Simulation summary

amorphous In-Ga-Zn oxide (In:Ga:Zn = 3:1:1), O atom (bonded to 3 In and 1 Zn; 3.39 Å from the defect) at interstitial H (charge -1; as a hydroxyl; nearest metals Zn at 2.5 Å, In at 2.6 Å, In at 2.6 Å, Ga at 2.6 Å and In at 2.9 Å)
functional: r²SCAN
remark: such values missed their lab check; a learned potential made the glass; metals trap two of the electrons, and in HSE06 such forms are almost never as stable as charge +1; includes a lasting rearrangement of the glass
quadrupole coupling C_Q of ¹⁷O: 1.82 MHz
field-gradient asymmetry η: 0.76

CuAl (space group C2/m), interstitial H next to a vacancy of Cu, vacancy on the 4i Cu site whose nearest neighbor is Al at 2.38 Å, cell with β = 125°
functional: RPBE + defect scattering theory
remark: not checked against measurements
residual resistivity in the dilute limit (averaged over directions): 5.80 μΩ cm per at.%

*MoOCl₃ → *MoCl₃ + *O on C₂H₅*-precovered Mo(110), 3.6 C₂H₅* nm⁻², 1.12 nm² cell
functional: rev-vdW-DF2
remark: this method missed its lab check on clean surfaces' barriers; it may split as it lands; the layer rearranges into a higher form than its reference, and a lower one may exist; only an estimate, as no saddle converged
activation barrier from the adsorbed reactant: 0.28 eV

interstitial H in amorphous In-Ga-Zn oxide (In:Ga:Zn = 2:2:1), mean over samples, Fermi level at the conduction band minimum, against ½H2
functional: HSE06 (relaxed in HSE06)
remark: a learned potential made the glass; the activation energy is too high, to judge by measurements
lowest formation energy plus long-range migration barrier (charge +1): 0.25 eV